Calculated properties

Formula, Space group, Case, Theory, Remark, Result
monoclinic HfO2, P21/c, "Zr on Hf's site, net spin 0 μB at charge 0 and 1 μB at charge -1", DD-r2SCAN, such values missed their lab check, "relaxation energy (charge 0, from the geometry of charge -1) 0.96 eV; Huang Rhys factor (charge 0, from the geometry of charge -1) 19; effective phonon energy (charge 0, along the 0/-1 configuration coordinate) 42 meV; effective phonon energy (charge -1, along the 0/-1 configuration coordinate) 38 meV"
α-quartz SiO2, P3221, "Au on Si's site, net spin 1 μB at charge -2 and 0 μB at charge -3, in a metastable form at charge -2", HSE06, an unsure charge correction; such values missed their lab check, "relaxation energy (charge -2, from the geometry of charge -3) 1.34 eV; relaxation energy (charge -3, from the geometry of charge -2) 1.53 eV"